BP (boron phosphide) [F-43m, #216], APB on (112), supercell containing two inequivalent boundaries, period 30 Å / r2SCAN (remark: not checked against measurements) / computed band gap of the unfaulted crystal 1.410 eV